{"compound": "Ca3Al2N4", "space_group": "Pnna", "method": "r²SCAN", "distance to the convex hull [meV atom⁻¹]": 9, "cohesive energy per atom [eV/atom]": 4.95, "density ρ [g/cc]": 3.09, "experiment": "Ca3Al2N4 (monoclinic, first polymorph): density 3.097 g/cm³ (single crystal, calculated from X-ray cell)"}
{"compound": "Rb3PrNd2S6", "space_group": "C2/m", "method": "r²SCAN+rVV10", "remark": "4f levels left out", "distance to the convex hull [meV atom⁻¹]": 0.0, "density ρ [g/cc]": 4.16}